First-principles data

- RbKAgAs [P21/m]: DFT-r2SCAN lowest optical phonon frequency at Γ (imaginary shown as negative) 56.47 cm⁻¹, direction-averaged optical dielectric constant 6.042, directionally averaged long-wavelength refractive index 2.458
- trigonal Pb₂AuNi [P3̄m1], -3.6% (101̄0) biaxial strain: DFT-HSE06 lowest optical phonon frequency at Γ (imaginary shown as negative) 70.61 cm⁻¹
- tetragonal Ga₂GeTe [I4̄2d], +1% (001) biaxial strain: PET-OMat-S (machine-learned potential) lowest optical phonon frequency at Γ (imaginary shown as negative) 53.49 cm⁻¹
- cubic AgSc₅S₈ [F4̄3m]: PET-MAD-S 1.6 (machine-learned potential) lowest optical phonon frequency at Γ (imaginary shown as negative) 78.39 cm⁻¹
- rock-salt indium nitride, under uniaxial strain of +3% in the [110] direction: SevenNet-l3i5 (machine-learned potential) lowest optical phonon frequency at Γ (imaginary shown as negative) 203.9 cm⁻¹
- orthorhombic Li₂CsSb [Pmmn]: DFT-PBEsol lowest optical phonon frequency at Γ (imaginary shown as negative) 31.82 cm⁻¹
- rhombohedral C₂Si₃Ge₅ [R3m]: DFT-PBEsol lowest optical phonon frequency at Γ (imaginary shown as negative) 58.93 cm⁻¹
- B20 RuGe [P2₁3]: PET-MAD-S 1.6 (machine-learned potential) lowest optical phonon frequency at Γ (imaginary shown as negative) 101.0 cm⁻¹
- hexagonal GaInSSe [P6₃mc]: r2SCAN+D3(BJ) lowest optical phonon frequency at Γ (imaginary shown as negative) 18.17 cm⁻¹
- TaVAl [Imma]: DFT-PBEsol lowest optical phonon frequency at Γ (imaginary shown as negative) 109.9 cm⁻¹, electron-phonon coupling parameter 0.576, electron MFP at room temperature 2.859 nm
- orthorhombic Mo₃Co [Immm], under uniaxial strain of +1% in the [001] direction, other dimensions fixed: SevenNet-l3i5 (machine-learned potential) lowest optical phonon frequency at Γ (imaginary shown as negative) 71.46 cm⁻¹
- rhombohedral CsBrF₂ [R3̄m]: DFT-PBEsol lowest optical phonon frequency at Γ (imaginary shown as negative) 64.72 cm⁻¹, direction-averaged optical dielectric constant 2.758, directionally averaged long-wavelength refractive index 1.661, extraordinary minus ordinary refractive index 0.228